First-principles data

We ran optB88-vdW//rev-vdW-DF2 on Rh(CH₂CHCH₂)(CO) on the mixed aluminum/rhodium-terminated RhAl (110) surface (remark: the same calculation in rev-vdW-DF2 missed its lab check) and found that its formation energy (against Rh(s), CH4(g), H2O(g) and H2(g)) is 3.31 eV.
When gaseous Ru(allyl)Br (name: (allyl)bromoruthenium) is calculated with ωB97M-V without VV10//ωB97X-D3(BJ) (remark: not checked against measurements), the mean static electronic polarizability is 14.3 Å³.
We ran optB88-vdW//rev-vdW-DF2 on dissociation of adsorbed CH₃C into CH₂C* and H* on Si-terminated NbSi₂(101̄2) (remark: the same calculation in rev-vdW-DF2 missed its lab check; the barrier may be too low, as DFT didn't follow the whole path) and found that its activation barrier from the adsorbed reactant is 0.88 eV.
When the rutile polymorph of TiO₂ ((101) film strained 25% of the way to the lattice of SnO2, space group P1, the ideal rutile cell's axes) is calculated with r²SCAN+rVV10 (remark: not checked against measurements; its symmetry isn't settled; undoped rutile TiO2 comes out much too soft), the mean polar displacement of Ti along a is 0.000 Å, the mean polar displacement of Ti along b is 0.000 Å, the mean polar displacement of Ti along c is 0.000 Å and the ionic polarization from formal charges is 0.1 μC/cm².
We ran optB88-vdW//rev-vdW-DF2 on PtF₄* ⟶ PtF₃* + F* at the Si-terminated (011) facet of PtSi (lattice constants b < a < c) (remark: the same calculation in rev-vdW-DF2 missed its lab check; further bonds break past the saddle) and found that its activation barrier from the adsorbed reactant is 0.05 eV.
We ran LAK on r²SCAN geometries on an O atom (bonded to 2 Ga and 1 Zn at 1.87 to 2.05 Å) in amorphous multicomponent oxide with In, Ga and Zn cations in a mole ratio of 2:1:1 (no defects, quench #4) (remark: such values missed their lab check; a learned potential made the glass) and found that its quadrupole coupling C_Q of ¹⁷O is 4.36 MHz.
When a freestanding (001)-oriented tetragonal HfO₂ (P42/nmc) thin film with a thickness of 3 cation layers (indexed with a = 3.6 Å, b = 3.6 Å, c = 5.2 Å, no adsorbates, symmetry imposed) is calculated with one-shot HSE06 on r²SCAN+rVV10 orbitals and geometries (remark: not checked against measurements; keeps its phase only while its symmetry is held; the k-mesh can miss a band edge), the electron affinity (from the bulk band edge, mean of both faces) is 2.44 eV.
We ran B2GP-PLYP-D3(BJ)//ωB97X-D3(BJ) on the gas-phase dissociative ionization e⁻ + WF6(PMe3) → WF5(PMe3) + F⁺ + 2 e⁻ (remark: not checked against measurements) and found that its thermochemical threshold energy at 0 K is 21.33 eV.